Calculated properties

Compound & Symmetry & System & Theory & Result \\
\hline
Cd$_{6}$S$_{2}$Se$_{3}$Te & Pm, no. 6 & +1.6% [001] uniaxial strain, lateral dimensions fixed & r²SCAN & electron effective mass 0.10 m_e \\
FeCoIn & I4mm, no. 107 & - & WC & orbital moment of the most magnetic element 0.084 μB \\
K$_{2}$NaGeOF$_{5}$ & I4mm, no. 107 & biaxially strained by +2.25% in the (110) plane, cell otherwise fixed & GW (G0W0@r2SCAN) & computed smallest direct gap 7.146 eV \\
RuSiO$_{4}$ & Cmmm, no. 65 & - & BEEF-vdW & elastic Debye temperature 744.1 K \\